Sr3CaMnO6 (R-3c, No. 167) | r2SCAN+U | net magnetic moment μ: 0.00 μ_B/atom
Cs2VS3 (Cmcm) | r2SCAN+rVV10 | net magnetic moment μ: 0.17 μ_B/atom
MgFe(CO3)2 (P-1, No. 2) | r2SCAN+U | net magnetic moment μ: 0.00 μ_B/atom
NiSc7Cl12 (R-3, No. 148) | r²SCAN | net magnetic moment μ: 0.05 μ_B/atom
Fe2P2O7 (P-1, No. 2) | r2SCAN+U | net magnetic moment μ: 0.00 μ_B/atom
C8H12CoN2O4S (Pmc21) | r2SCAN+rVV10 | net magnetic moment μ: 0.11 μ_B/atom
CrPSe4 (C2/m, No. 12) | r2SCAN+rVV10 | net magnetic moment μ: 0.00 μ_B/atom
FeCrF6 (R-3) | r2SCAN+U | net magnetic moment μ: 0.25 μ_B/atom
Pb2MnTeO6 (Fm-3m, No. 225) | r2SCAN+U | net magnetic moment μ: 0.00 μ_B/atom
V5O9 (P1, No. 1) | r2SCAN+U | net magnetic moment μ: 0.50 μ_B/atom
double perovskite Ca2FeTaO6 | r2SCAN+U | net magnetic moment μ: 0.00 μ_B/atom
CuHfF6 (C2/m, No. 12) | r²SCAN | net magnetic moment μ: 0.00 μ_B/atom